Simulation summary

crystal; case; functional; remark; energy of the transition state relative to the neutral site alone and H2O in the gas [eV]
O vacancy close to the interface of a HfO2/SiO2 gate stack on Si0.75Ge0.25(001) biaxially strained to match Si; 2.6 Å into the amorphous SiO2 from interface 1, the upper (001) face of Si0.75Ge0.25 against SiO2, total charge 0, reaction: among the atoms of Si-Si + H2O, a step that breaks Si-H and O-H and forms Si-H and O-H; r2SCAN+rVV10; "one path at one site in one model; a more direct path may be much lower; not checked against measurements"; -0.09